{"compound": "InAlGa2As3Sb", "space_group": "Cm, no. 8", "system": "(100)-plane biaxial strain: +2%", "method": "HSEsol+SOC", "mean atomic volume [Å3/atom]": 25.7}
{"compound": "NiRh2Zr", "space_group": "P4/mmm, no. 123", "method": "DFT-HSE06", "mean atomic volume [Å3/atom]": 14.3}